Computed values

Compound & Space group & Case & Method & Remark & Result \\
\hline
La3AgO & Cmcm & - & r2SCAN+rVV10 & - & N(E$_{F}$) 0.63 per eV per atom; γ$_{band}$ 7.45 mJ/(mol K²) \\
SrMg2(PO4)2 & P-3 & at 300 K & DFT (r2SCAN) & - & phonon frequency at 50% of cumulative κ$_{lat}$ (grain size 100 nm) 80 cm-1 \\
CaNiN (calcium nickel nitride) & P4$_{2}$/mmc, #131 & - & DFT (r2SCAN) & - & EFG V$_{zz}$ (Ca) -2.61 ×10²¹ V/m²; Ca quadrupolar asymmetry parameter η$_{Q}$ 0.02; magnitude of C$_{Q}$(Ca) 2.58 MHz; maximum calcium nuclear quadrupole resonance (NQR) frequency 0.552 MHz; EFG V$_{zz}$ (Ni) -2.59 ×10²¹ V/m²; Ni quadrupolar asymmetry parameter η$_{Q}$ 0.14 \\
CsHgN & C2/m, #12 & - & r2SCAN+rVV10 & - & calculated E$_{g}$ (with SOC) 0.00 eV \\
Pd$_{3}$Au$_{4}$Al$_{4}$ & Immm, #71 & - & DFT (r2SCAN) & - & EFG V$_{zz}$ (Au) -18.8 ×10²¹ V/m²; Au quadrupolar asymmetry parameter η$_{Q}$ 0.53; magnitude of C$_{Q}$(Au) 249 MHz; maximum gold nuclear quadrupole resonance (NQR) frequency 130 MHz \\
Ho$_{4}$Ir$_{7}$Ge$_{6}$ & Im-3m, #229 & - & DFT (r2SCAN) & - & EFG V$_{zz}$ (Ge) 0.86 ×10²¹ V/m²; magnitude of C$_{Q}$(Ge) 4.09 MHz; maximum germanium nuclear quadrupole resonance (NQR) frequency 0.681 MHz \\
VPd$_{6}$Ag & P4/mmm, #123 & - & r2SCAN+SOC & - & MAE per unit volume 0.052 MJ/m³; magnetic anisotropy ΔE 0.039 meV per magnetic atom \\
NbO$_{2}$F (niobium dioxyfluoride) & Cc, #9 & - & DFT (r2SCAN) & - & √⟨u²⟩ per Cartesian component for Nb at 0 K 0.033 angstrom; √⟨u²⟩ per Cartesian component for O at 0 K 0.064 angstrom; √⟨u²⟩ per Cartesian component for F at 0 K 0.067 angstrom \\
YbB$_{2}$O$_{4}$ & Pbcn, #60 & temp. 300 K & DFT (r2SCAN) & - & percent 4-phonon contribution to τ⁻¹ of heat-carrying phonons 10 \\
TiTaFe$_{2}$Ir$_{2}$Al$_{2}$ & P-4m2, #115 & - & DFT (r2SCAN) & - & EFG V$_{zz}$ (Ir) 1.63 ×10²¹ V/m²; Ir quadrupolar asymmetry parameter η$_{Q}$ 0.82 \\
pyrite-type ruthenium ditelluride & - & holes & HSE06+SOC & - & Seebeck coefficient (1e+18 cm⁻³ doping, 600 K) 702 uV/K; Seebeck coefficient (1e+19 cm⁻³ doping, 600 K) 554 uV/K; Seebeck coefficient (1e+20 cm⁻³ doping, 600 K) 358 uV/K; Seebeck coefficient (1e+21 cm⁻³ doping, 600 K) 172 uV/K \\
YMgFe & Cmcm, #63 & - & DFT (r2SCAN) & - & min. magnon speed 28 km/s \\
Na$_{2}$BiCl$_{6}$ & C2/m, #12 & - & r2SCAN+rVV10 & - & shortest Bi–Cl bond length 2.61 angstrom; shortest Na–Cl bond length 2.77 angstrom \\
RbIrPbH$_{6}$ & P3m1, #156 & - & DFT (r2SCAN) & - & EFG V$_{zz}$ (Ir) -7.95 ×10²¹ V/m²; Ir quadrupolar asymmetry parameter η$_{Q}$ 0.00 \\
UFe5Si3 & P4/mmm & - & DFT (r2SCAN) & - & occupation n_3p per Si atom 3.0; centroid of the occupied Si 3p PDOS (E$_{F}$ = 0) -3.99 eV \\
Nd$_{2}$Ir$_{3}$Ge$_{5}$ & Ibam, #72 & Mössbauer hyperfine parameters of 193Ir & DFT (r2SCAN) & - & average isomer shift relative to Ir metal -0.07 mm/s \\
AgAuTe2 & Immm & 197Au Mössbauer spectrum & r2SCAN+rVV10 & - & ΔE$_{Q}$(Au) 2.23 mm/s; EFG V$_{zz}$ (Au) 20.7 ×10²¹ V/m²; Au quadrupolar asymmetry parameter η$_{Q}$ 0.31 \\
Co$_{2}$Pt & Immm, #71 & - & r2SCAN+SOC & - & local orbital moment on Pt for spin quantisation along the c axis 0.103 μB; Pt orbital magnetic moment (spin quantization axis along b) 0.104 μB \\
Ba$_{6}$Te$_{5}$Se & C2/m, #12 & - & HSE06+SOC & - & σ/τ (undoped, 900 K) 2.4e-05 ×10¹⁸ per Ω m s \\
CsLaMnS$_{3}$ & Cmcm, #63 & - & r2SCAN+SOC & - & local orbital moment on Mn for spin quantisation along the c axis 0.004 μB; orbital moment μ$_{L}$ of Mn for spins parallel to [0.17 1 0] 0.008 μB \\
Pd(IO3)2 & Pbca & interstitial Cu, in equilibrium with the phases into which the crystal would decompose & r2SCAN+rVV10 with HSE06 band edges & - & ΔE$_{f}$(q = +2) with the Fermi energy at the VBM 0.42 eV \\
Mg$_{2}$Pt$_{4}$Cu$_{2}$B & I4/mmm, #139 & - & DFT (r2SCAN) & - & EFG V$_{zz}$ (Pt) 15.7 ×10²¹ V/m²; Pt quadrupolar asymmetry parameter η$_{Q}$ 0.50 \\
Bi$_{3}$AsS$_{3}$ & P2$_{1}$/m, #11 & - & HSE06+SOC & - & Seebeck coefficient S of the undoped material at 900 K 12 uV/K \\
ordered Hf$_{0.25}$Zr$_{0.75}$O$_{2}$ & I-42m, #121 & N dopant on an O site, 8i site at (0.25, 0.25, 0.85), under the growth conditions most favorable for the defect & r2SCAN with HSE06 band edges & further charges may be stable & ΔE$_{f}$(q = +1) with the Fermi energy at the VBM -0.40 eV \\